Calculated properties

1. SrIr3B2 in P6/mmm, #191, lattice fixed to that of BaIr3B2: LDA (VWN) density of states within about 0.2 eV of the Fermi level 0.181 states/eV per atom
2. SrMg2Al2 in I4/mmm, #139, lattice fixed to that of SrMg2In2: optB86b-vdW density of states within about 0.2 eV of the Fermi level 0.503 states/eV per atom
3. MnIr2 in Cmmm, #65: vdW-DF-C09 density of states within about 0.2 eV of the Fermi level 0.987 states/eV per atom, spin polarisation near the Fermi level 39.71 %, largest spin moment on one atom 2.586 μB
4. LiBaTlSb2 in I-4m2, #119, lattice fixed to that of LiBaInSb2: DFT (LDA) density of states within about 0.2 eV of the Fermi level 0.188 states/eV per atom
5. Sr2Pd in I4/mmm: DFT-HSE06 density of states within about 0.2 eV of the Fermi level 0.495 states/eV per atom, mean Fermi velocity 5.492 10⁵ m/s, shear modulus (Hill average) 11.69 GPa, Young's modulus (Hill average) 29.81 GPa, elastic constant C11 57.13 GPa, elastic constant C12 6.80 GPa
6. Pd3Cu2Ge in Cmmm: DFT-PBEsol density of states within about 0.2 eV of the Fermi level 0.268 states/eV per atom
7. LaScNi2Sn2 in P-3m1, #164, under 3 GPa: DFT-PBEsol density of states within about 0.2 eV of the Fermi level 0.474 states/eV per atom
8. CaAg2In in Fm-3m, on the lattice of YAg2In: AM05 density of states within about 0.2 eV of the Fermi level 0.423 states/eV per atom
9. Ga4NP2Sb in P3m1, #156, +1% axial strain in the [1-100] direction: AM05 density of states within about 0.2 eV of the Fermi level 0.114 states/eV per atom
10. V3Mo3Ge2Si in P-62m, #189: r²SCAN+SOC density of states within about 0.2 eV of the Fermi level 0.460 states/eV per atom
11. SrAuGe3 in I4mm, #107: SOGGA density of states within about 0.2 eV of the Fermi level 0.250 states/eV per atom
12. Zr4LiCu in Cmmm: DFT-PBEsol density of states within about 0.2 eV of the Fermi level 0.618 states/eV per atom, shear modulus (Hill average) 45.29 GPa, Young's modulus (Hill average) 116.9 GPa, Poisson's ratio (Hill average) 0.291, longitudinal speed of sound in a polycrystal 4.935 km/s, transverse speed of sound in a polycrystal 2.681 km/s